Computed values

With PET-OMat-S (machine-learned potential), we obtain for NbLi3O4 (space group I-42m) (cell parameters taken from Li3VO4) a Voigt–Reuss–Hill shear modulus of 32.58 GPa, a polycrystalline Young's modulus (Hill) of 86.40 GPa, a single-crystal elastic constant C11 of 108.9 GPa, a single-crystal elastic constant C12 of 69.89 GPa, a single-crystal elastic constant C13 of 71.03 GPa and a single-crystal elastic constant C33 of 102.4 GPa. With PET-OMat-S (machine-learned potential), we obtain for Cr2HfN (space group Immm) a Voigt–Reuss–Hill shear modulus of 58.94 GPa, a polycrystalline Young's modulus (Hill) of 155.0 GPa, a maximum phonon frequency at Γ (simulation cell) of 722.6 1/cm, an energy difference ΔE with respect to the Cmmm ordered configuration of 105.4 meV atom⁻¹, a Poisson's ratio (Hill) of 0.315 and a polycrystalline longitudinal sound velocity of 4.848 km/s. Calculations on SnTa2Te4 (space group Imm2) with PET-OMat-S (machine-learned potential) yield a Voigt–Reuss–Hill shear modulus of 21.04 GPa, a polycrystalline Young's modulus (Hill) of 52.69 GPa, a Poisson's ratio (Hill) of 0.252, a polycrystalline longitudinal sound velocity of 2.811 km/s, a shear sound speed (polycrystalline) of 1.617 km/s and an elastic-constant Debye temperature T_D of 173.6 K. Calculations on CuLa3 (space group Pnma) with PET-OMat-S (machine-learned potential) yield a Voigt–Reuss–Hill shear modulus of 10.45 GPa, a polycrystalline Young's modulus (Hill) of 27.99 GPa, an energy relative to the Cmcm phase of 13.29 meV atom⁻¹, a Poisson's ratio (Hill) of 0.339, a polycrystalline longitudinal sound velocity of 2.591 km/s and a shear sound speed (polycrystalline) of 1.278 km/s. With SevenNet-0 (machine-learned potential), we obtain for HfZrSr2O6 (space group C2/m) a Voigt–Reuss–Hill shear modulus of 82.26 GPa, a polycrystalline Young's modulus (Hill) of 210.0 GPa, a Poisson's ratio (Hill) of 0.276, a polycrystalline longitudinal sound velocity of 6.475 km/s, a shear sound speed (polycrystalline) of 3.600 km/s and an elastic-constant Debye temperature T_D of 493.5 K. With PET-MAD-S 1.6 (machine-learned potential), we obtain for InCaNaF6 (space group P3) a Voigt–Reuss–Hill shear modulus of 47.38 GPa, a polycrystalline Young's modulus (Hill) of 121.8 GPa, a single-crystal elastic constant C11 of 160.2 GPa, a single-crystal elastic constant C12 of 57.99 GPa, a single-crystal elastic constant C13 of 69.84 GPa and a single-crystal elastic constant C33 of 137.5 GPa. Calculations on BiCu3S4 (space group P-43m) with MACE-MPA-0 (machine-learned potential) yield a Voigt–Reuss–Hill shear modulus of 11.99 GPa, a polycrystalline Young's modulus (Hill) of 33.67 GPa, a single-crystal elastic constant C11 of 69.62 GPa, a single-crystal elastic constant C12 of 53.11 GPa, a single-crystal elastic constant C44 of 15.39 GPa and a Poisson's ratio (Hill) of 0.404. Calculations on Mn2Ni5Sb (space group I4/mmm) with SevenNet-0 (machine-learned potential) (remark: doubtful: it relaxed to a cell whose proportions differ from the given one's by over 8%) yield a Voigt–Reuss–Hill shear modulus of 45.92 GPa, a polycrystalline Young's modulus (Hill) of 126.2 GPa, a Poisson's ratio (Hill) of 0.374, a polycrystalline longitudinal sound velocity of 5.130 km/s, a shear sound speed (polycrystalline) of 2.302 km/s and an elastic-constant Debye temperature T_D of 332.4 K. Calculations on SnHgNa2S2Te2 (space group Fmm2) with PET-MAD-S 1.6 (machine-learned potential) yield a Voigt–Reuss–Hill shear modulus of 6.68 GPa, a polycrystalline Young's modulus (Hill) of 18.55 GPa, a Poisson's ratio (Hill) of 0.389, a polycrystalline longitudinal sound velocity of 2.899 km/s, a shear sound speed (polycrystalline) of 1.234 km/s and an elastic-constant Debye temperature T_D of 130.2 K. With PET-OMAD-S (machine-learned potential), we obtain for CdIn2CaCl6 (space group R3) a Voigt–Reuss–Hill shear modulus of 7.41 GPa, a polycrystalline Young's modulus (Hill) of 20.30 GPa, a single-crystal elastic constant C11 of 43.35 GPa, a single-crystal elastic constant C12 of 31.90 GPa, a single-crystal elastic constant C13 of 19.77 GPa and a single-crystal elastic constant C33 of 25.14 GPa. With PET-OMat-S (machine-learned potential), we obtain for CuHgGe2P3As (space group P1) a Voigt–Reuss–Hill shear modulus of 29.92 GPa, a polycrystalline Young's modulus (Hill) of 78.50 GPa, a Poisson's ratio (Hill) of 0.312, a polycrystalline longitudinal sound velocity of 4.454 km/s, a shear sound speed (polycrystalline) of 2.330 km/s and an elastic-constant Debye temperature T_D of 278.0 K. Calculations on MgZn3SSe3 (space group P3m1) with SG4 yield a Voigt–Reuss–Hill shear modulus of 22.30 GPa, a polycrystalline Young's modulus (Hill) of 59.82 GPa, a single-crystal elastic constant C11 of 95.45 GPa, a single-crystal elastic constant C12 of 49.02 GPa and a single-crystal elastic constant C13 of 40.29 GPa. Calculations on PdSrCl6 (space group R-3) with DFT-PBEsol yield a Voigt–Reuss–Hill shear modulus of 9.03 GPa, a polycrystalline Young's modulus (Hill) of 24.33 GPa, a single-crystal elastic constant C11 of 38.83 GPa, a single-crystal elastic constant C12 of 17.74 GPa and a single-crystal elastic constant C13 of 20.23 GPa. With DFT-PBEsol, we obtain for Na2H2Te (space group C2/c) a Voigt–Reuss–Hill shear modulus of 9.10 GPa, a polycrystalline Young's modulus (Hill) of 23.76 GPa, a Poisson's ratio (Hill) of 0.305, a polycrystalline longitudinal sound velocity of 3.297 km/s and a shear sound speed (polycrystalline) of 1.747 km/s. With SevenNet-0 (machine-learned potential), we obtain for ordered SrS0.2Se0.8 (space group Immm) a Voigt–Reuss–Hill shear modulus of 22.61 GPa, a polycrystalline Young's modulus (Hill) of 57.60 GPa, a Poisson's ratio (Hill) of 0.274, a polycrystalline longitudinal sound velocity of 4.124 km/s, a shear sound speed (polycrystalline) of 2.303 km/s and an elastic-constant Debye temperature T_D of 244.0 K. Calculations on Mn3NbTi2 (space group P4/mmm) with PET-OMat-S (machine-learned potential) yield a Voigt–Reuss–Hill shear modulus of 64.46 GPa, a polycrystalline Young's modulus (Hill) of 171.8 GPa, a single-crystal elastic constant C11 of 309.4 GPa, a single-crystal elastic constant C12 of 104.0 GPa, a single-crystal elastic constant C13 of 102.5 GPa and a single-crystal elastic constant C33 of 304.1 GPa. Calculations on CoAu2Ni2 (space group I4mm) with PET-OMat-S (machine-learned potential) yield a Voigt–Reuss–Hill shear modulus of 52.09 GPa, a polycrystalline Young's modulus (Hill) of 141.3 GPa, a single-crystal elastic constant C11 of 232.3 GPa, a single-crystal elastic constant C12 of 124.7 GPa, a single-crystal elastic constant C13 of 146.6 GPa and a single-crystal elastic constant C33 of 185.8 GPa. Calculations on NiPt5Sb (space group P4/mmm) with PET-OMat-S (machine-learned potential) yield a Voigt–Reuss–Hill shear modulus of 63.35 GPa, a polycrystalline Young's modulus (Hill) of 170.6 GPa, a maximum phonon frequency at Γ (simulation cell) of 216.1 1/cm, a Poisson's ratio (Hill) of 0.346, a polycrystalline longitudinal sound velocity of 4.061 km/s and a shear sound speed (polycrystalline) of 1.968 km/s. Calculations on AuBa2O2F (space group R-3m) with DFT-PBEsol yield a Voigt–Reuss–Hill shear modulus of 11.01 GPa, a polycrystalline Young's modulus (Hill) of 30.65 GPa, a single-crystal elastic constant C11 of 79.61 GPa, a single-crystal elastic constant C12 of 56.74 GPa and a single-crystal elastic constant C13 of 38.58 GPa. With MACE-MPA-0 (machine-learned potential), we obtain for NbHf4CN4 (space group R3m) a Voigt–Reuss–Hill shear modulus of 143.0 GPa, a polycrystalline Young's modulus (Hill) of 365.9 GPa, a single-crystal elastic constant C11 of 456.7 GPa, a single-crystal elastic constant C12 of 179.4 GPa, a single-crystal elastic constant C13 of 192.9 GPa and a single-crystal elastic constant C33 of 442.8 GPa. With DFT (r2SCAN), we obtain for Ga2AlN3 (space group C222) a Voigt–Reuss–Hill shear modulus of 116.6 GPa, a polycrystalline Young's modulus (Hill) of 292.7 GPa, a Poisson's ratio (Hill) of 0.255, an empirically predicted hardness H_V of 17.61 GPa and a polycrystalline longitudinal sound velocity of 8.251 km/s. With SevenNet-l3i5 (machine-learned potential), we obtain for Co8Fe (space group I4/mmm) a Voigt–Reuss–Hill shear modulus of 83.11 GPa, a polycrystalline Young's modulus (Hill) of 200.8 GPa, a single-crystal elastic constant C11 of 273.7 GPa, a single-crystal elastic constant C12 of -7.61 GPa, a single-crystal elastic constant C13 of 86.10 GPa and a single-crystal elastic constant C33 of 156.4 GPa. With PET-MAD-S 1.6 (machine-learned potential), we obtain for Al3InBSb5 (space group R3m) a Voigt–Reuss–Hill shear modulus of 28.76 GPa, a polycrystalline Young's modulus (Hill) of 73.13 GPa, a single-crystal elastic constant C11 of 91.02 GPa, a single-crystal elastic constant C12 of 31.87 GPa, a single-crystal elastic constant C13 of 29.56 GPa and a single-crystal elastic constant C33 of 117.7 GPa. Calculations on FeLaMg2Ba (space group P4/mmm) with SevenNet-l3i5 (machine-learned potential) yield a Voigt–Reuss–Hill shear modulus of 10.77 GPa, a polycrystalline Young's modulus (Hill) of 29.28 GPa, a single-crystal elastic constant C11 of 67.31 GPa, a single-crystal elastic constant C12 of 8.07 GPa, a single-crystal elastic constant C13 of 11.89 GPa and a single-crystal elastic constant C33 of 126.8 GPa.